{"formula": "C14 Laves phase Mg₂Cu₃Si", "case": "r2SCAN structure", "xc": "LAK + Boltzmann transport with a constant mean free path", "remark": "not checked against measurements", "transverse orbital magnetoresistance ratio averaged over three axes for field times mean free path of 100 T nm [%]": 2.0, "transverse orbital magnetoresistance ratio averaged over three axes for field times mean free path of 1000 T nm [%]": 47, "orbital contribution to the longitudinal magnetoresistance at Bλ = 100 T nm, averaged over x, y and z [%]": 0.73, "orbital contribution to the longitudinal magnetoresistance at Bλ = 1000 T nm, averaged over x, y and z [%]": 18}
{"formula": "shorted FeCAP made of (001)-oriented Pca21 Hf₀.₅Zr₀.₅O₂ and Mo(110) electrodes", "case": "8 cation planes thick, ordered alloy, bcc Mo strained to fit the film, abrupt single-domain model, polarization counted from cubic fluorite, with 1/6 O added for each outermost cation at its top interface, polarized toward the top interface", "xc": "RPBE on r2SCAN+rVV10 geometries", "remark": "the same calculation in HSE06 missed its lab check", "n-type SBH (polarization away from the interface) [eV]": 1.47, "n-type SBH (polarization into the interface) [eV]": 1.37, "p-type Schottky barrier with polarisation pointing away from the interface [eV]": 2.69, "E_F − E_V at the interface that the polarisation points towards [eV]": 2.79}
{"formula": "a 6-atom Sb cluster on Ti(0001)", "case": "lowest heaped or upright form", "xc": "DFT-PBEsol", "remark": "the program warned about an electronic state; the slab's magnetism may be an artefact", "closest Sb···Sb contact within the cluster [Å]": 2.74, "minimum distance to surface Ti atoms [Å]": 2.58, "Hirshfeld-partitioned net spin moment on the supported cluster [μ_B]": 0.0, "cluster/support interaction energy with the isolated cluster kept at its adsorbed geometry (positive for attraction) [eV]": 13.44}
{"formula": "amorphous oxide with a metal composition of In:Ga:Zn = 5:1:6", "case": "O atom (bonded to 4 In; 3.06 Å from the defect) at an O vacancy holding two H (charge +2; as one H on metal and a hydroxyl; the missing O was bonded to 3 In; nearest metals In at 2.0 Å, In at 2.3 Å, In at 2.6 Å, In at 2.9 Å and In at 3.3 Å)", "xc": "HSE06 on r2SCAN geometries", "remark": "such values missed their lab check; a learned potential made the glass", "electric quadrupole coupling constant C_Q of the O-17 nucleus [MHz]": -1.75}
{"formula": "low-density amorphous InGaZnO₄ (5.24 g/cm³)", "case": "O atom (bonded to 2 Ga and 2 Zn at 1.88 to 2.17 Å), defect-free, quenched sample 3", "xc": "r2SCAN with semicore states", "remark": "such values missed their lab check; a learned potential made the glass", "electric quadrupole coupling constant C_Q of the O-17 nucleus [MHz]": 2.24}
{"formula": "freestanding (011)-oriented monoclinic ZrO₂ (P21/c) thin film with a thickness of 8 cation layers", "case": "with 3 H2O taken up on each face per 38 Å² cell", "xc": "r2SCAN on r2SCAN+rVV10 geometries", "remark": "not checked against measurements", "energy measured from the monoclinic (P21/c) bulk and a reservoir of free H₂O at 0 K [meV per cation]": -69.5}
{"formula": "divanadium nitride", "sg": "No. 162", "case": "W at an interstitial site (Wᵢ)", "xc": "PBEsol on r2SCAN geometries", "remark": "not checked against measurements; it pushes an atom of V off its site", "W defect formation energy (reference: elemental bulk W) [eV]": 6.38}
{"formula": "substitutional In on the Ti site in amorphous Ti₄₂C₁₇N₄₁", "case": "mean over sites", "xc": "DFT-r2SCAN", "remark": "not checked against measurements; a learned potential made the glass; some hops differ from the host atom's; some hops end in hardly any well; sites were chosen for an easy hop of the host's atom", "vacancy-assisted diffusion activation energy measured from the Ti self-diffusion value (difference of migration barriers, less the binding to the vacancy) [eV]": -1.62}
{"formula": "amorphous Al₂O₃ surface with an OH density of 7.2 nm⁻²", "case": "inhibitor layer of iodoethane (bound by EtI + H* → C2H5* + HI), 1.11 nm² cell", "xc": "optB88-vdW//r2SCAN+rVV10", "remark": "r2SCAN+rVV10 missed its lab check on layers' densities and losses; one patch of a glass that a learned potential made; the slab has a lower form", "ΔE per molecule added, θ = 0 → 0.9 nm⁻² [eV]": 0.15, "ΔE per molecule added, θ = 0.9 → 1.8 nm⁻² [eV]": 0.27, "ΔE per molecule added, θ = 1.8 → 2.7 nm⁻² [eV]": 0.17, "ΔE per molecule added, θ = 2.7 → 3.6 nm⁻² [eV]": 0.24}
{"formula": "hydroxylated w-ZnO(0001) with a bridging OH coverage of 5.6 nm⁻²", "case": "surface O atom (bonded to H and Zn, and to Mo of the adsorbate; 0.7 Å above the adsorbate-free surface's top heavy atom) beside the adsorbed product of the step O-H* + MoO2Cl2 → O-MoO2Cl* + HCl, coverage 0.92 per nm²", "xc": "r2SCAN ΔSCF on r2SCAN+rVV10 geometries", "remark": "its lab check passed, but had no case like this; the slab has an unscreened polarization field; the product may have lower forms", "final-state contribution to the O 1s core-level shift relative to the substrate peak [eV]": 1.07}
{"formula": "RP Ca₄Hf₃O₁₀", "case": "stress-free, space group P21/c, the ideal Ruddlesden-Popper cell's axes a ≤ b, single domain at 0 K and fixed strain", "xc": "r2SCAN+rVV10 with PBEsol's Born charges and ε∞", "remark": "not checked against measurements; the Ruddlesden-Popper cell can't hold tilts that may lower it", "large-signal permittivity along b over ±1 MV/cm": 21.7, "P(1 MV/cm) − P(0) along b [μC cm⁻²]": 1.83, "ESD at 1 MV/cm along b [J/cm³]": 0.91}
{"formula": "SiBr₃I(a) → SiBr₃(a) + I(a) on the Si-terminated (112) face of the tetragonal polymorph of WSi₂", "xc": "harmonic transition-state theory on RPBE//rev-vdW-DF2", "remark": "an adsorbate has partly split; the reactant is unbound in this method, so this means little", "log10(k_f/s⁻¹) at 200 °C": 9.1, "log10(k_f/s⁻¹) at 300 °C": 9.6, "log10(k_f/s⁻¹) at 400 °C": 10.0}
{"formula": "amorphous In-Zn mixed oxide with a molar In-to-Zn ratio of 1:1", "case": "In atom (bonded to 5 O; to 6 O without the defect; 3.19 Å from the defect) at an O vacancy holding two H (charge +2; as one H on metal and a hydroxyl; the missing O was bonded to 4 In; nearest metals In at 2.0 Å, In at 2.1 Å, In at 2.4 Å, In at 2.6 Å and In at 3.5 Å)", "xc": "HSE06 on r2SCAN geometries", "remark": "such values missed their lab check, which had only other elements; a learned potential made the glass; the sign means little, as η is near 1", "nuclear quadrupole interaction constant C_Q(¹¹⁵In) [MHz]": -155}
{"formula": "sulfur–thallium neutral-atom pair in isolation", "case": "lowest electronic state found, relative to the separate atoms", "xc": "scalar-relativistic MP2", "remark": "not checked against measurements; lacks spin-orbit coupling, which matters here", "interatomic potential energy U(r) at r = 1 Å [eV]": 146.9, "interatomic potential energy U(r) at r = 1.1 Å [eV]": 94.17, "interatomic potential energy U(r) at r = 1.2 Å [eV]": 61.02, "interatomic potential energy U(r) at r = 1.3 Å [eV]": 39.41, "interatomic potential energy U(r) at r = 1.4 Å [eV]": 24.97, "interatomic potential energy U(r) at r = 1.5 Å [eV]": 15.20}
{"formula": "a single Cu adatom on Co(0001) with a quarter monolayer of S", "xc": "r2SCAN+rVV10", "remark": "not checked against measurements; the added element's arrangement is assumed", "activation energy for adatom hopping along the easiest direction [eV]": 0.648}
{"formula": "(2×1)-reconstructed Si(100) carrying one H on every dimer atom", "case": "etch step (*Si)2(*SiH)GeF + HF(g) → (*Si)2GeF2 + *SiH2 (HF breaking the Ge-Si dimer bond; Ge in place of the reacting Si atom), 1.18 nm² cell", "xc": "r2SCAN+rVV10", "new germanium–fluorine bond length in the product [Å]": 1.74, "new silicon–hydrogen bond length in the product [Å]": 1.48}